Simulation summary

Formula & Space group & System & Theory & Remark & Result & experimental value \\
\hline
chalcopyrite magnesium silicon nitride & I4̄2d & (110) facet, 4.9 Å thick layer & DFT-PBEsol & - & surface energy 2.22 J/m² & - \\
Al₂PAs & R3m & neutral Al vacancy (next to 3 As and 1 P), 28-atom supercell, referenced to the pure elements & DFT-r2SCAN & doubtful: it includes the strain energy of another functional's geometry & formation energy 4.83 eV & - \\
PbSnNF & Pmm2 & - & rev-vdW-DF2 & - & lowest optical phonon at the zone centre (negative if imaginary) 52.48 cm⁻¹ & - \\
NbWSSe3 & P3m1 & - & PBE+D3(BJ) & doubtful & density of states within about 0.4 eV of the Fermi level 0.413 states/eV per atom & - \\
Mn3Co3AsP2 & P-62m & - & DFT (LDA) & - & net magnetic moment 0.97 μB per atom & - \\
2H-chromium diselenide & - & neutral Cr vacancy, +1% biaxial (0001) strain, 24-atom supercell, Se-rich conditions & rev-vdW-DF2 & - & formation energy 2.16 eV & - \\
2H-WSe2 & P63/mmc & Cl substituting for Se, under +4.5% of biaxial strain in the (0001) plane, 1 in 16 & DFT (LDA) & doubtful: it includes the strain energy of another functional's geometry & substitution energy 0.73 eV & - \\
carbon (C) & Fd3̄m & (111) facet, 6.2-Å-thick slab passivated with hydrogen & optB88-vdW & doubtful: it includes the strain energy of another functional's geometry & surface energy relative to the bulk and H2 molecules -0.647 J/m² & - \\
MgCdS₂ & P3m1 & (112̄0) facet, 4.1 Å thick layer & DFT-PBEsol & - & electron affinity 3.27 eV & - \\
ZrTiS₂Se₂ & P3̄m1 & neutral S-on-Se antisite, supercell size: 24 atoms & PBE+D3(BJ) & - & mean outward shift of the defect site's first shell of neighbours -0.024 Å; largest shift of a host atom 0.025 Å & - \\
CsSc₃Au₂Te₆ & C2/m & (110) facet, 8.0 Å thick layer & DFT (LDA) & - & computed band gap 0.68 eV & - \\
In2GaPAs2 & P3m1 & (11-20) surface, 8.4 Å film & DFT-PBE & - & surface energy 0.48 J/m² & - \\
Pb6SiO8 & P63mc & neutral Li interstitial, 30-atom cell & DFT-PBEsol & - & largest shift of a host atom 0.398 Å & - \\
TiVO₄ & Cmmm & (010) facet, 9.7 Å thick layer & DFT (LDA) & - & net magnetic moment 0.17 μB per atom & - \\
tetragonal PbTiO3 & P4mm & neutral O vacancy (next to 1 Ti), 30-atom cell, from the pure elements & DFT-PBEsol & - & formation energy 4.97 eV & - \\
Li₂H₄O₂BrCl & P2₁/m & - & PBE+D2 & doubtful: it includes the strain energy of another functional's geometry & formation energy -1.44 eV per atom & - \\
Pb₄SeTe₃ & R3̄m & neutral Se vacancy, 32-atom supercell, referenced to the pure elements & DFT (LDA) & - & formation energy 2.29 eV & - \\
BiSb3Se2Te4 & Cm & sheet, 2 layers & DFT-HSE06 & - & computed smallest direct gap 0.710 eV & - \\
BiScSe2Te & R3m & sheet, 1 layer & PBE+D3(BJ) & - & cleavage energy 0.47 J/m² & - \\
Hg2AlIn3Se8 & C2 & - & HSE06@PBE & - & computed band gap 1.56 eV & - \\
ZrTiSe₂Te₂ & Pm & - & DFT (LDA) & - & computed band gap 0.00 eV & - \\
TiSiC2 & P3m1 & As substituting for C (site 6 of 6), 1 in 24 & DFT-PBEsol & doubtful: the moment doesn't fit the electron count, so bands are partly filled on this k-mesh & net spin moment of the cell 0.874 μB; largest spin moment on one atom 0.083 μB & - \\
NbW2Mo & Cmm2 & (010) surface, 4.5 Å film & revPBE & - & work function 4.40 eV & - \\
face-centered cubic gold & - & - & PW91 & - & bulk modulus 133 GPa & bulk modulus = 166 GPa (298 K) \\
Zn₅Se₄Te & R3m & (112̄0) facet, 8.0 Å thick layer & DFT-PBEsol & - & electron affinity 3.44 eV & - \\
Sr₂Pb₃ & P4/mbm & (100) facet, 12.6 Å thick layer & optB88-vdW & - & density of states within about 0.2 eV of the Fermi level 0.569 states/eV per atom & - \\
Hf₅CN₄ & R3̄m & neutral Hf vacancy (site 2 of 3), 30-atom supercell, referenced to the pure elements & PET-OMat-S (machine-learned potential) & - & formation energy 2.04 eV & - \\
zinc-blende SiGe & - & - & DFT-HSE06 & - & computed band gap 1.11 eV & Si0.5Ge0.5 (alloy, amorphous): optical gap = 1.43 eV (film, hydrogenated a-Si,Ge:H, about 50 at.% Ge, magnetron sputtered, Tauc plot) \\
inverse perovskite lithium barium hydride & - & neutral Li vacancy, supercell size: 40 atoms & DFT-PBEsol & - & mean outward shift of the defect site's first shell of neighbours 0.114 Å; largest shift of a host atom 0.114 Å & - \\
Mg₃F₂Br₄ & I4/mmm & (100) facet, 3.9 Å thick layer & DFT-PBEsol & - & surface energy 0.30 J/m² & - \\
CuAu-I GaAlAs₂ & - & - & DFT-PBE & - & highest zone-centre vibration of the computed cell 360.8 cm⁻¹ & - \\
InGaAl₂N₄ & Cm & (010) facet, 8.1 Å thick layer & DFT-PBEsol & - & computed band gap 1.44 eV & - \\